Calculated properties

Within r2SCAN+rVV10, RbNbOCl4 (C2, monoclinic) is found to have a net magnetic moment of 0.00 μB/atom. KI5O13 (C2, monoclinic) was studied in PBEsol, where its net magnetic moment equals 0.00 μB/atom. NaNbB2O6 (Cc, monoclinic) was studied in r2SCAN+rVV10, where its net magnetic moment equals 0.00 μB/atom. cubic Y2O3 was studied in r2SCAN, where its net magnetic moment equals 0.00 μB/atom. Within HSE06, Ca3GeN3 (R-3, rhombohedral) is found to have a net magnetic moment of 0.00 μB/atom. Within r2SCAN+rVV10, BaCu2O2 (barium copper oxide) (I4_1/amd, tetragonal) is found to have a net magnetic moment of 0.00 μB/atom. Pb2TiO4 (I4/mmm) was studied in r2SCAN, where its net magnetic moment equals 0.00 μB/atom. Within r2SCAN, Na2Ca6N3 (sodium calcium nitride) (R-3m, rhombohedral) is found to have a net magnetic moment of 0.00 μB/atom. RbAlF4 (Amm2) was studied in r2SCAN, where its net magnetic moment equals 0.00 μB/atom. Within r2SCAN+rVV10, K2BaCu3As3 (potassium barium copper arsenide) (R-3c, rhombohedral) is found to have a net magnetic moment of 0.00 μB/atom. CdGa2S4 (cadmium gallium sulfide) (P-3m1, trigonal) was studied in r2SCAN+rVV10, where its net magnetic moment equals 0.00 μB/atom. Within rev-vdW-DF2, Hg3GeF6 (C2/m, monoclinic) is found to have a net magnetic moment of 0.00 μB/atom. Within r2SCAN, Y3H2S2 (R-3m, rhombohedral) is found to have a net magnetic moment of 0.00 μB/atom. tellurite (TeO2) was studied in r2SCAN, where its net magnetic moment equals 0.00 μB/atom. PaPtCd intermetallic (P-62m, hexagonal) was studied in r2SCAN, where its net magnetic moment equals 0.00 μB/atom. Within r2SCAN+rVV10, Na4SnW3O12 (sodium tin tungsten oxide) (Cc, monoclinic) is found to have a net magnetic moment of 0.00 μB/atom. Ra2Pt intermetallic (Fd-3m, cubic) was studied in r2SCAN, where its net magnetic moment equals 0.00 μB/atom. β-GaSe (P63/mmc) was studied in r2SCAN+rVV10, where its net magnetic moment equals 0.00 μB/atom. Within r2SCAN+D4, Ga3Si2HSe3 (P-3m1, trigonal) is found to have a net magnetic moment of 0.00 μB/atom. Within r2SCAN, SiN (Cmc21) is found to have a net magnetic moment of 0.00 μB/atom. Zn(BH4)2 (I4_122, tetragonal) was studied in r2SCAN, where its net magnetic moment equals 0.00 μB/atom. LiBe2F5 (lithium beryllium fluoride) (P2_1, monoclinic) was studied in r2SCAN, where its net magnetic moment equals 0.00 μB/atom. RaCaPb2F8 (I-4m2) was studied in r2SCAN, where its net magnetic moment equals 0.00 μB/atom. Rb2LiRhH6 (rubidium lithium rhodium hydride) (P-3m1, trigonal) was studied in r2SCAN+rVV10, where its net magnetic moment equals 0.00 μB/atom.